Calculated properties

r2SCAN+rVV10 gives Mg2LiRb3Cl8 (space group P-3m1) a calculated band gap of 5.69 eV.
r2SCAN+U predicts that ULiO3 (space group R3c) has a uranium 6d occupation number per atom of 1.6, an occupied U 6d band centre relative to the VBM of -3.93 eV, a uranium 5f occupation number per atom of 2.5, an occupied U 5f band centre relative to the VBM of -1.52 eV, an oxygen 2p occupation number per atom of 4.7 and an occupied O 2p band centre relative to the VBM of -2.87 eV.
r²SCAN predicts that ScFeCsS3 (space group Cmcm) has a mean Bader atomic volume of cesium of 36.5 Å3, a mean Bader atomic volume of iron of 12.1 Å3, a mean Bader atomic volume of scandium of 10.2 Å3 and a mean Bader atomic volume of sulfur of 30.3 Å3.
r2SCAN+rVV10 predicts that AgBSe2 (space group P-1) has an effective mass of electrons of 0.58 m₀.
r2SCAN+U gives RaY2Mn2O7 (space group I4/mmm) a D(E_F) with spin-orbit interaction of 0.08 per eV per atom.
r²SCAN gives ZnCo2Mn (space group P4/mmm) (remark: metallic, and in good metals electrons carry most of the heat) a bulk-to-shear modulus ratio of 1.56, a v_l of 5.62 km s⁻¹, a transverse wave speed c_T of 3.30 km s⁻¹, an average acoustic velocity of 3.66 km s⁻¹, a Debye characteristic temperature of 481 K and a theoretical minimum κ_L of 1.3 W m-1 K-1.
r²SCAN gives SnMg (space group R-3m) a spectral width of the hyperbolic regime of 0.81 eV and an absorptive part ε_2 of the interband dielectric function averaged from 800 to 2500 nm of 6.6.
r2SCAN+rVV10 shifted to the HSE06 gap gives BaZnCl4 (space group Pnna) a refractive index along the a axis at 589 nm of 1.76, a RI at 589 nm (along b) of 1.75 and a n (E ∥ c, λ = 589 nm) of 1.74.
r²SCAN gives KCs3Te2O8 (space group P-3m1) an E_hull of 0.0 meV atom⁻¹, a cohesion energy of 3.69 eV per atom, a mass per unit volume of 4.35 g/cm3 and a formation energy per atom including spin-orbit coupling of -1.529 eV per atom.
r²SCAN predicts that Al6Ga2Ni (space group P-62m) has a single-crystal elastic constant C11 of 192 GPa, a single-crystal elastic constant C12 of 51.4 GPa, a single-crystal elastic constant C13 of 37.7 GPa, a single-crystal elastic constant C33 of 161 GPa and a single-crystal elastic constant C44 of 46.2 GPa.
r²SCAN predicts that Ru4Sr3O12 (space group I4/mmm) has a minimum ruthenium–oxygen bond distance d_min of 1.96 Å and a minimum strontium–oxygen bond distance d_min of 2.51 Å.
r²SCAN predicts that NaPuBe2H8 (space group P-3) has a magnetic moment of 0.42 μB per atom.
r²SCAN gives NiCu (space group I41/amd) a slope of ln(magnetic moment) vs. ln(volume) of 2.25 and a modulus of hydrostatic compression of 189 GPa.
HSE predicts that Sn2K2Si2O7 (space group P-3m1) has a calculated min. direct gap of 4.09 eV, a calculated energy gap including spin-orbit interaction of 3.25 eV and a calculated smallest direct gap including spin–orbit coupling (SOC) of 3.98 eV.
r2SCAN+rVV10 gives NaK2RbI4 (space group P2/m) a minimum sodium–iodine bond distance d_min of 3.35 Å, a minimum potassium–iodine bond distance d_min of 3.42 Å and a minimum rubidium–iodine bond distance d_min of 3.53 Å.
r²SCAN gives CaLaCu2Ge4 (space group Amm2) a mean Bader charge on calcium atoms of 1.42 e, a mean Bader charge on lanthanum atoms of 1.50 e, a mean Bader charge on copper atoms of -0.29 e and a mean Bader charge on germanium atoms of -0.58 e.